Simulation summary

compound; theory; remark; result
LaAl0.75In0.25O3/Ba0.5Sr0.5TiO3 on Ba0.5Sr0.5TiO3(001); a dielectric-dependent hybrid + SOC; this method failed a lab check: barrier for electrons; electron barrier from the first layer into the second -2.707 eV
WSe₂(0001) (P6₃/mmc) on an AgCoO₂(0001) (P6₃/mmc) substrate; r²SCAN+rVV10; -; "work of separation 0.92 J/m²; shortest distance across 2.43 Å; interface dipole 0.01 eV"
PtGeSe(010) (Pca2₁) on a NiO(100) (Fm3̄m) substrate; r²SCAN+rVV10; -; "work of separation 0.78 J/m²; shortest distance across 2.60 Å; interface dipole 0.33 eV"
PtSn₂(110) (Fm3̄m) on a Cu₂CdGeTe₄(001) (I4̄2m) substrate; r²SCAN+rVV10; this method failed a lab check: work of separation; work of separation 0.69 J/m²
Fm-3m VN(100) on P6/mmm LaGa2(10-12); r²SCAN+rVV10; -; "work of separation 1.46 J/m²; shortest distance across 2.35 Å; contact potential 1.13 eV"
RuTa electrode on ZrO₂; r²SCAN with HSE06 band edges; "a learned potential made the glass; doubtful"; hole barrier 3.789 eV
Pm-3n Mo3Si(110) on R3m GeTe(11-20); r²SCAN+rVV10; -; "shortest distance across 2.59 Å; interface dipole -0.94 eV"
La₃In/Cd₂SeTe(001) interface; r²SCAN with HSE06 band edges; this method failed its lab check; "electron barrier -0.15 eV; hole barrier 1.25 eV"